## monoclinic Ir2BiSbSe2 (space group P21, no. 4)
DFT-LDA results
median energy of optical transitions: 2.865 eV

## hexagonal HfZrN2 (space group P-6m2, no. 187)
PET-MAD-S 1.6 (machine-learned potential) results
G_VRH: 173.0 GPa
E_Hill: 412.7 GPa
c11: 463.7 GPa
c12: 86.76 GPa
c13: 99.99 GPa
c33: 517.4 GPa

## triclinic RaI3Br (space group P1, no. 1)
SCAN+rVV10 results
remark: doubtful: it includes the strain energy of another functional's geometry
ΔE_mix vs. P-1 RaI4 and P-1 RaBr4: -19.63 meV atom⁻¹

## (001)-oriented orthorhombic ZrPtGa2 surface (space group Pnma, no. 62), 14.8 Å film
r2SCAN+SOC results
remark: doubtful: it includes the strain energy of another functional's geometry
E_surf: 1.91 J m⁻²

## cubic Ca3Ni4Sn4 (space group I-43m, no. 217), neutral calcium antisite on the tin site, 33-atom cell, from the pure elements
r2SCAN meta-GGA results
defect formation energy: 1.48 eV

## orthorhombic Hf4C3O (space group Cmmm, no. 65), substitutional boron on the carbon site (site 1 of 2), 1 in 12
HSE06 hybrid DFT results
N(E) within ~0.4 eV of EF: 0.187 states/eV per atom

## monoclinic Ta4Nb4AsP7 (space group Cm, no. 8), substitutional zirconium on the tantalum site (site 2 of 4), 1 in 8
r2SCAN+SOC results
remark: doubtful: it includes the strain energy of another functional's geometry
ΔE_sub: -0.46 eV

## rhombohedral YAgOSe (space group R-3m, no. 166)
DFT-LDA results
remark: doubtful: it includes the strain energy of another functional's geometry
ΔHf: -2.09 eV atom⁻¹

## ZrICl (space group C2/m)
revTPSS results
computed minimum direct energy gap: 0.553 eV

## Au2Sb (space group P63/mmc)
r2SCAN meta-GGA results
a: 4.125 angstrom
unit-cell parameter c: 8.921 angstrom
calculated density: 13.03 g/cm^3
mean NN distance: 2.791 angstrom
minimum atomic pair distance r_min: 2.773 angstrom

## orthorhombic Bi2SbAu3F18 (space group Immm, no. 71)
r2SCAN meta-GGA results
N(E) within ~0.4 eV of EF: 0.207 states/eV per atom

## tetragonal Pd9AuSn2 (space group P4/mmm, no. 123), neutral tin antisite on the palladium site (site 1 of 4), 24-atom cell, from the pure elements
rev-vdW-DF2 results
remark: doubtful: it includes the strain energy of another functional's geometry
defect formation energy: -0.85 eV

## cubic V2CrMn (space group Fm-3m, no. 225)
HSE06 hybrid DFT results
N(E) within ~0.4 eV of EF: 0.538 states/eV per atom

## rock-salt PbTe (space group Fm-3m), neutral Te vacancy, 32-atom cell
r2SCAN meta-GGA results
average outward relaxation of the first-neighbor shell around the defect: -0.151 angstrom
largest host-atom relaxation distance: 0.570 angstrom

## orthorhombic LaBiAl2O6 (space group Imm2, no. 44), substitutional phosphorus on the oxygen site (site 2 of 3), 2.78% P
DFT (PBEsol) results
remark: doubtful: the cell isn't fully relaxed
total spin moment ms of the cell: 1 μB
largest single-site spin moment (m_max): 0.289 μB

## monoclinic LiScI4 (space group C2/m, no. 12), ultrathin sheet, 1 layer
TM results
computed minimum direct energy gap: 1.735 eV